crystal & space group & case & theory & remark & result \\
\hline
platinum boride (PtB) & P$\bar{3}$m1, no. 164 & (10$\bar{1}$0) face, 13.3 Å film & HSE06 & - & density of states within about 0.2 eV of the Fermi level 0.154 states/eV per atom \\
Hf$_{4}$BN$_{3}$ & Pm$\bar{3}$m, no. 221 & neutral V$_{N}$ defect, 32-atom cell & r2SCAN & - & density of states within about 0.4 eV of the Fermi level 0.259 states/eV per atom \\
RbAlPH (11$\bar{2}$0) surface & P6$_{3}$mc, no. 186 & 9.9 Å film & WC & - & electron affinity 1.50 eV \\
tantalum titanium carbide (Ta$_{2}$Ti$_{3}$C$_{5}$) & Immm, no. 71 & - & PBEsol & without LO-TO splitting & highest zone-center phonon frequency 686 cm⁻¹ \\
calcium tungsten oxide (CaWO$_{4}$) & I4$_{1}$/a, no. 88 & Bi$_{Ca}$ defect, 12.5% Bi & LDA & - & net spin moment of the cell 1.004 μB; largest spin moment on one atom 0.248 μB \\
Ga$_{2}$BN$_{3}$ & Imm2, no. 44 & neutral Ga$_{B}$ defect, 30-atom cell, from the pure elements & LDA & doubtful: it includes the strain energy of another functional's geometry & formation energy 1.23 eV \\
Hf$_{6}$RuIn$_{2}$ intermetallic & P$\bar{6}$2m, no. 189 & Ag$_{In}$ defect, 1 in 6 & r2SCAN+SOC & - & density of states within about 0.4 eV of the Fermi level 0.991 states/eV per atom \\
magnesium tantalum selenide (MgTa$_{2}$Se$_{4}$) & Pnnm, no. 58 & - & r2SCAN & - & density 8.135 g/cm³; mean distance to the nearest neighbour 2.601 Å; lattice constant a 6.032 Å; lattice constant b 13.52 Å; lattice constant c 3.514 Å; mean distance from Se to its 4 nearest neighbours 2.626 Å \\
indium aluminum arsenide (In$_{3}$Al$_{2}$As$_{5}$) & C2/m, no. 12 & neutral V$_{In}$ defect (site 2 of 2), 30-atom cell & r2SCAN & - & mean outward shift of the defect site's first shell of neighbours 0.075 Å; largest shift of a host atom 0.104 Å \\
cerium iridium germanide (CeIrGe$_{3}$) & I4mm, no. 107 & (100) face, 4.4 Å film & PBEsol & doubtful & net magnetic moment 0.07 μB per atom \\
Pd$_{3}$In$_{7}$ intermetallic & Im$\bar{3}$m, no. 229 & Au$_{Pd}$ defect, 1 in 12 & BEEF-vdW & doubtful & density of states within about 0.4 eV of the Fermi level 0.227 states/eV per atom \\
Zn$_{4}$P$_{2}$BrCl & I$\bar{4}$, no. 82 & - & PBE0-1/3 & - & calculated band gap 4.00 eV \\
MgZn$_{7}$S$_{4}$Se$_{4}$ & P3m1, no. 156 & I$_{Se}$ defect (site 3 of 4), 25% I & optB86b-vdW+U & doubtful: the moment doesn't fit the electron count, so bands are partly filled on this k-mesh & calculated widest gap near the Fermi level 0.972 eV; calculated gap between filled and empty levels 0.000 eV \\
Mo$_{2}$AsS$_{2}$ (110) surface & P2$_{1}$/m, no. 11 & 11.2 Å film & r2SCAN+SOC & doubtful: it includes the strain energy of another functional's geometry & surface energy 1.68 J/m² \\
indium gallium aluminum phosphide (In$_{2}$GaAl$_{4}$P$_{7}$) & Cm, no. 8 & Si$_{Al}$ defect (site 4 of 4), 1 in 8 & HSE06 & - & calculated widest gap near the Fermi level 1.986 eV; calculated gap between filled and empty levels 0.000 eV \\
anti-K2NiF4-type Ca$_{4}$Bi$_{2}$O & - & Se$_{Bi}$ defect, 1 in 10 & PET-MAD-S 1.6+D3(BJ) (machine-learned potential) & - & substitution energy -1.56 eV \\